- manganese disulfide (MnS2) (No. 166), using the TiS2 cell parameters: HSE06 hybrid DFT magnetic moment per atom 1.0 μB per atom
- PuPt (Pm-3m): HSE06 hybrid DFT magnetic moment per atom 2.8 μB per atom; vs experiment: PuPt (CrB type, Cmcm): saturation moment per atom 0.1 μB (approximate, magnetization)
- MnFeAu4Pd3 (No. 1): DFT (PBEsol) magnetic moment per atom 0.9 μB per atom
- CrPt5 (No. 123), (001) in-plane biaxial strain of -0.5%: vdW-DF2 magnetic moment per atom 0.2 μB per atom
- MnCo7 (No. 225), pressure: 9 GPa: r2SCAN meta-GGA magnetic moment per atom 1.9 μB per atom
- VFeCoNi (No. 47), using the VRuCoNi cell parameters: r2SCAN meta-GGA (remark: doubtful) magnetic moment per atom 0.5 μB per atom
- PtCo4Ni3 (No. 25): r2SCAN meta-GGA magnetic moment per atom 1.2 μB per atom
- SbCr2AlO6 (R3): HSE06 hybrid DFT magnetic moment per atom 0.6 μB per atom
- RbSmO2 (R-3m): HSE06 hybrid DFT magnetic moment per atom 1.2 μB per atom
- IrCo3 (No. 221): WC magnetic moment per atom 1.3 μB per atom
- tetragonal rutile vanadium dioxide, +2.4% strain along the [110] axis, no transverse cell relaxation: r2SCAN meta-GGA magnetic moment per atom 0.3 μB per atom
- B2 plutonium monotelluride: WC magnetic moment per atom 3.0 μB per atom
- IrNiCoCu (No. 156): revTPSS magnetic moment per atom 0.7 μB per atom
- Fe4Pt3Ni2 (No. 12): r2SCAN meta-GGA magnetic moment per atom 1.6 μB per atom
- Ru5Rh3 (No. 229), using the Ru5Co3 cell parameters: HISS (remark: doubtful) magnetic moment per atom 2.1 μB per atom
- Ta4Ru3Co (I4/mmm): OFR2 magnetic moment per atom 0.2 μB per atom